precursor complex in the gas-phase ligand metathesis of RhH₂Cl with SiH₄ giving RhH₃ and SiH₃Cl, calculated as a singlet / r²SCAN-D4//ωB97X-D3(BJ) (remark: not checked against measurements) / H(298 K) − ΣH(free reactants, 298 K) -160.2 kJ mol⁻¹
the product complex of the gas-phase reaction Mo(N(CH3)2)4 + C6H5OH → Mo(OC6H5)(N(CH3)2)3 + HN(CH3)2, singlet; second reactant: a molecular model of a phenolic hydroxyl; surface modeled: an oxidised carbon mask, or a resist / PBE0-D3(BJ)//ωB97X-D3(BJ) (remark: not checked against measurements) / H(298 K) − ΣH(free reactants, 298 K) -62.7 kJ mol⁻¹